Calculated properties

## tetragonal Ni-Al compound NiAl4 in I4/mmm
EAM (force field) results
volume per atom: 15.6 Å³/atom

## trigonal Ge5Si3 in P3m1
GFN1-xTB (tight binding) results
volume per atom: 23.3 Å³/atom

## HfMoO5 in Pm
PET-OMAD-S+D3(BJ) (machine-learned potential) results
volume per atom: 13.2 Å³/atom

## monoclinic HfZr3Si3Ge in Pm
PET-OMat-S (machine-learned potential) results
volume per atom: 17.9 Å³/atom